ZrO2, (100) film, about 10 Å thick, with Se for the outermost O / HSE06@PBE / electron affinity 4.49 eV
rutile GeO₂ (100) (P4₂/mnm), 4.5 Å thick / PBEsol+D3(BJ) / electron affinity 6.12 eV
GeSb₂SeTe₃ (R3m), atomically thin sheet, 1 layer thick / r2SCAN+rVV10 (remark: doubtful) / electron affinity 5.17 eV
B3 MgO (110), 16.3 Å thick / r2SCAN / electron affinity 2.17 eV [expt.: MgO (Fm-3m): electron affinity 0.85 eV]
SnSi2 (I-4m2), (100) surface, 6.2 Å film, hydrogen-capped / SCAN / electron affinity 3.61 eV
Sn3Se2S4 (P-1), sheet, 2 layers / PBE+D3(BJ) / electron affinity 5.21 eV
β-Si₃N₄ (0001) (P6₃/m), 4.4 Å thick / HSE06@PBE / electron affinity 4.13 eV [expt.: Si3N4 (amorphous): electron affinity 2 eV]
In₂GaSe₃ (P1), atomically thin sheet, 2 ML / HSE06@PBE / electron affinity 4.09 eV
orthorhombic MgSiN₂ (100), 13.2 Å thick / HSE06@PBE / electron affinity 2.16 eV
Al₄PAs₂Sb (112̄0) (R3m), 8.1 Å thick / HSEsol / electron affinity 4.14 eV
ordered Hf₀.₅Zr₀.₅O₂ (100) (Pmmn), 7.1 Å thick / PBEsol / electron affinity 2.31 eV
CdHg₄Se₄Te (010) (Imm2), 9.0 Å thick / PBE+D3(BJ) / electron affinity 4.65 eV
hexagonal La₂O₂S (112̄0), 8.1 Å thick / PBE0@PBE / electron affinity 0.82 eV
alpha-PbO2-type TiO₂ (100), 4.6 Å thick / PBE / electron affinity 4.84 eV [expt.: TiO2 (phase not stated): electron affinity 4.1 eV (from conduction band minimum versus vacuum)]
PdTeSe (112̄0) (P3m1), 3.9 Å thick / PBE / electron affinity 4.07 eV
t-Te (0001), 11.9 Å thick / PBEsol / electron affinity 5.02 eV [expt.: Te (P3121): electron affinity 4.6 eV]
SnSeS (P1), atomically thin sheet, 2 ML / HSE06@PBE (remark: doubtful) / electron affinity 5.13 eV
Cd₂ZnS₂Se (100) (I4̄m2), 8.1 Å thick / WC / electron affinity 4.27 eV
wurtzite GaP (P63mc), (10-10) surface, 10.0 Å film / PBE / electron affinity 3.79 eV [expt.: GaP (F-43m): electron affinity 4 eV (300 K)]
BiSb₃Se₆, neutral selenium-site vacancy (site 1 of 6) in a sheet, 20 atoms per supercell / LDA / electron affinity 4.69 eV
Sn₄GeSeTe₄ (112̄0) (R3m), 4.3 Å thick / WC / electron affinity 3.74 eV
rock-salt LiCl (110) (Fm3̄m), 3.6 Å thick / LAK / electron affinity 1.59 eV
CaBr₂, film, in (001) orientation,, thickness ≈ 11 Å / LAK / electron affinity 2.04 eV
2H-AlN (101̄0), 8.1 Å thick / optB86b-vdW / electron affinity 3.25 eV [expt.: AlN (wurtzite, P63mc): electron affinity 1.9 eV (298 K)]
α-AgAlO₂ (112̄0), 5.8 Å thick / HSE06@PBE / electron affinity 3.41 eV
In2GaP3 (Imm2), (100) surface, 8.0 Å film / LDA / electron affinity 4.26 eV
WAsBr, atomically thin sheet, biaxial strain ε_∥ = +2% / LAK (remark: doubtful) / electron affinity 4.95 eV
ordered Ge₀.₅Si₀.₅O₂ (100) (Cmmm), 12.3 Å thick / PBE+D3 / electron affinity 5.73 eV
ordered Zr₀.₅Ti₀.₅O₂ (001) (P2/c), 10.2 Å thick / PBE / electron affinity 3.59 eV
CdGeN2 (P3m1), (11-20) surface, 9.8 Å film / WC / electron affinity 4.79 eV
TiSn₂S₃Se₃ (R3), atomically thin sheet, 1 layer thick / r2SCAN+rVV10 (remark: doubtful) / electron affinity 6.01 eV
CsRbI2, (11-20) film, about 11 Å thick ({110} on the underlying cubic axes), with Na for the outermost Rb / LDA / electron affinity 2.46 eV